Computed values

CoCu (P-6m2); r²SCAN; density ρ 9.04 g/cc; energy above the convex hull of competing phases 127 meV/atom; cohesive energy Ec 4.18 eV per atom; total density of states (TDOS) at EF 0.49 per eV per atom
CdGa2Bi2Se (P6_3mc); r2SCAN+rVV10; density ρ 6.80 g/cc; energy above the convex hull of competing phases 21 meV/atom; cohesive energy Ec 2.75 eV per atom; total density of states (TDOS) at EF 0.01 per eV per atom
BaNdCo2 (R3m); r²SCAN; density ρ 5.79 g/cc; total density of states (TDOS) at EF 0.513 per eV per atom
V3W5Cu2 (P4/nmm); r²SCAN; density ρ 13.98 g/cc; energy above the convex hull of competing phases 19 meV/atom
MnCoIr2 (P4/mmm); r²SCAN; density ρ 15.77 g/cc; energy above the convex hull of competing phases 26 meV/atom; cohesive energy Ec 5.77 eV per atom; total density of states (TDOS) at EF 0.69 per eV per atom
Bi2NiSiS6 (P2_1/c); r2SCAN+rVV10; density ρ 4.99 g/cc; energy above the convex hull of competing phases 81 meV/atom; cohesive energy Ec 3.81 eV per atom
VMo (Pm-3m); PBEsol; density ρ 8.71 g/cc; energy above the convex hull of competing phases -1 meV/atom; total density of states (TDOS) at EF 0.61 per eV per atom
TiTc3O12 (R3m); r²SCAN; density ρ 4.09 g/cc; energy above the convex hull of competing phases 99 meV/atom; cohesive energy Ec 5.25 eV per atom; total density of states (TDOS) at EF 0.24 per eV per atom
BiV3O6 (Cc); r2SCAN+U+rVV10; density ρ 6.75 g/cc; energy above the convex hull of competing phases 68 meV/atom
La2NbO5 (C2/m), without spin polarization; r²SCAN; density ρ 6.00 g/cc; cohesive energy Ec 6.98 eV per atom; total density of states (TDOS) at EF 0.103 per eV per atom
Ga2MoO6 (Pbcn); r²SCAN; density ρ 5.52 g/cc; energy above the convex hull of competing phases 60 meV/atom; cohesive energy Ec 5.17 eV per atom
Co2NiCuBe3 (I4mm); r²SCAN; density ρ 6.82 g/cc; energy above the convex hull of competing phases 60 meV/atom; cohesive energy Ec 4.40 eV per atom; total density of states (TDOS) at EF 0.38 per eV per atom